DFT results

With HISS, we obtain for SSe3SnZr (Cm) (+1.6% biaxial strain in the (100) plane, other dimensions held) (remark: doubtful) a calculated smallest direct gap of 0.935 eV.